First-principles data

PBEsol run on Pr3Sm2Ge3 [P63/mcm, #193] finished: calculated density = 7.20 g/cm^3, energy relative to competing phases = 3 meV/atom, electronic DOS g(EF) = 1.04 per eV per atom
r²SCAN run on Lu7ScHf6N14 [P1, #1] finished: calculated density = 12.25 g/cm^3, energy relative to competing phases = 2 meV/atom, atomisation energy per atom = 7.03 eV/atom, electronic DOS g(EF) = 0.20 per eV per atom
r2SCAN+rVV10 run on AcO [P-3m1, #164] finished: calculated density = 7.62 g/cm^3, energy relative to competing phases = 85 meV/atom, atomisation energy per atom = 6.31 eV/atom, electronic DOS g(EF) = 0.18 per eV per atom
r²SCAN run on Na2La2Mn2AlO10 [I4mm, #107] finished: calculated density = 5.45 g/cm^3, energy relative to competing phases = 98 meV/atom, atomisation energy per atom = 5.46 eV/atom, electronic DOS g(EF) = 0.38 per eV per atom
r²SCAN run on brannerite-type ZnV2O6 finished: calculated density = 4.38 g/cm^3, energy relative to competing phases = 0 meV/atom, atomisation energy per atom = 5.40 eV/atom [experiment: ZnV2O6 (C2): density 4350 kg/m³, or 4.35 g/cm³]
r²SCAN run on Na26GaNb7O32 [P1, #1] finished: calculated density = 3.80 g/cm^3, energy relative to competing phases = 49 meV/atom, atomisation energy per atom = 4.80 eV/atom
r2SCAN+D4 run on Ga2SbS2 [P-3, #147] finished: calculated density = 4.37 g/cm^3, energy relative to competing phases = 19 meV/atom
r²SCAN run on Ga2Ge2AsTe [P-3m1, #164] finished: calculated density = 5.23 g/cm^3, energy relative to competing phases = 44 meV/atom, atomisation energy per atom = 3.35 eV/atom
r2SCAN+D4 run on ErCl2 [P63/mmc, #194] finished: calculated density = 5.27 g/cm^3, energy relative to competing phases = 48 meV/atom
r²SCAN run on NaCo4Al2As2 [P4/mmm] finished: calculated density = 6.22 g/cm^3, energy relative to competing phases = 98 meV/atom, atomisation energy per atom = 3.97 eV/atom, electronic DOS g(EF) = 0.20 per eV per atom
r2SCAN+rVV10 run on Ga37As34 [P3, #143] finished: calculated density = 5.29 g/cm^3, energy relative to competing phases = 53 meV/atom, atomisation energy per atom = 3.41 eV/atom, electronic DOS g(EF) = 0.09 per eV per atom
r²SCAN run on AgCu4ZnO8 [Cm, #8] finished: calculated density = 6.25 g/cm^3, energy relative to competing phases = 104 meV/atom, atomisation energy per atom = 3.67 eV/atom, electronic DOS g(EF) = 0.09 per eV per atom
r2SCAN+rVV10 run on Ti4C3Sb2 [P63/mmc, #194] finished: calculated density = 5.79 g/cm^3, energy relative to competing phases = 1 meV/atom, atomisation energy per atom = 6.19 eV/atom, electronic DOS g(EF) = 0.18 per eV per atom
r2SCAN+U run on Ba7CuFe8As16O44 [Pm, #6] finished: calculated density = 4.59 g/cm^3, energy relative to competing phases = 28 meV/atom
r²SCAN run on Ni8Cu3Ga4Sn2Ge2 [Pm, #6] finished: calculated density = 8.38 g/cm^3, energy relative to competing phases = 49 meV/atom, atomisation energy per atom = 4.15 eV/atom, electronic DOS g(EF) = 0.45 per eV per atom
r²SCAN run on Ir2Sn3 [P63/mmc, #194] finished: calculated density = 11.92 g/cm^3, energy relative to competing phases = 21 meV/atom, atomisation energy per atom = 5.07 eV/atom, electronic DOS g(EF) = 0.32 per eV per atom
r²SCAN run on CoNi5 [P4/mmm, #123] finished: calculated density = 9.26 g/cm^3, energy relative to competing phases = 7 meV/atom, atomisation energy per atom = 4.67 eV/atom, electronic DOS g(EF) = 1.05 per eV per atom
r²SCAN run on Er6MgGe2S14 [P3, #143] finished: calculated density = 5.65 g/cm^3, energy relative to competing phases = 11 meV/atom [experiment: Er6MgGe2S14 (hexagonal, P63): density 5.706 g/cm³ (calculated from lattice parameters)]
r²SCAN run on KFe12Ge6 [P-62m, #189] finished: calculated density = 6.51 g/cm^3, atomisation energy per atom = 4.21 eV/atom, electronic DOS g(EF) = 0.488 per eV per atom
r²SCAN run on KBa7Hf8N16 [Amm2, #38] finished: calculated density = 7.69 g/cm^3, energy relative to competing phases = 44 meV/atom, atomisation energy per atom = 5.95 eV/atom, electronic DOS g(EF) = 0.32 per eV per atom
PBEsol run on YNb3O6 [Cm] finished: calculated density = 6.09 g/cm^3, energy relative to competing phases = 14 meV/atom
r2SCAN+U+rVV10 run on Cu5CdSi8O20(OH)4 [P-1, #2] finished: calculated density = 3.79 g/cm^3, energy relative to competing phases = 24 meV/atom
r2SCAN+U run on La17Cu6CmO36 [C2/m, #12] finished: calculated density = 6.66 g/cm^3, energy relative to competing phases = 15 meV/atom
r²SCAN run on Ni4Zn5As4 [P-43m, #215] finished: calculated density = 7.60 g/cm^3, energy relative to competing phases = 117 meV/atom, atomisation energy per atom = 3.02 eV/atom, electronic DOS g(EF) = 0.23 per eV per atom
r2SCAN+rVV10 run on HgSbAs [R3m, #160] finished: calculated density = 7.66 g/cm^3, energy relative to competing phases = 75 meV/atom, atomisation energy per atom = 2.13 eV/atom, electronic DOS g(EF) = 0.18 per eV per atom
r²SCAN run on alpha-NaFeO2-type SrHfN2 [R-3m, #166] finished: calculated density = 8.56 g/cm^3, atomisation energy per atom = 6.03 eV/atom
r²SCAN run on LaGd5Al6O18 [P321, #150] finished: calculated density = 7.32 g/cm^3, energy relative to competing phases = 12 meV/atom, atomisation energy per atom = 6.80 eV/atom
r²SCAN run on LaThGe2 [Cmcm, #63] finished: calculated density = 7.61 g/cm^3, energy relative to competing phases = 45 meV/atom, atomisation energy per atom = 5.29 eV/atom, electronic DOS g(EF) = 0.43 per eV per atom
r2SCAN+rVV10 run on BaLaTe2 [R-3m] finished: calculated density = 5.86 g/cm^3, energy relative to competing phases = 28 meV/atom, atomisation energy per atom = 4.82 eV/atom, electronic DOS g(EF) = 0.51 per eV per atom
r2SCAN+rVV10 run on PaTe2 [P-3m1] finished: calculated density = 7.19 g/cm^3
r²SCAN run on NiGe2 [Cmcm, #63] finished: calculated density = 6.31 g/cm^3, energy relative to competing phases = 270 meV/atom, atomisation energy per atom = 4.04 eV/atom, electronic DOS g(EF) = 0.45 per eV per atom
HSEsol run on Ag15CuCd8Ge8OSe31 [P1, #1] finished: calculated density = 5.83 g/cm^3